First-principles data

| Compound | Case | Theory | Remark | Change in oxygen K-edge X-ray absorption onset energy from that of the same atom without the defect [eV] | Shift of the intensity-weighted mean energy of the O K-edge absorption vs. the same atom with the defect absent [eV] |
|---|---|---|---|---|---|
| amorphous InGaZnO4 | O atom (neighbours Ga at 1.85 Å (which has 4 O), Ga at 1.89 Å (4 O), Zn at 1.93 Å (4 O); 3.27 Å from the defect) at an O vacancy (charge +2; the missing O was bonded to 2 In and 1 Zn; nearest metals In at 2.2 Å, Ga at 2.4 Å, Zn at 2.7 Å, Ga at 3.0 Å and In at 3.0 Å) | r2SCAN with half a core hole | such values missed their lab check; a learned potential made the glass | 0.04 | 0.16 |